Calculated properties

Task: estimate the r2SCAN ΔSCF on r2SCAN+rVV10 geometries result for a surface Hf atom (bonded to 6 O, and to N of the adsorbate; 1.5 Å below the adsorbate-free surface's top heavy atom) beside the adsorbed product of the step O-H* + Ta(NMe2)5 → O-Ta(NMe2)4* + HNMe2 on amorphous HfO2 with 6.7 OH per nm² (coverage 0.84 per nm²) (remark: its lab check passed, but had no case like this; one small patch, and a learned potential made the glass; its calibration, in a metal, may not carry over; the product may have lower forms; less sure for a transition metal in a compound).
Answer: BE(Hf 4f7/2) relative to E_vac of the surface prior to adsorption (single-line experimental calibration) 21.03 eV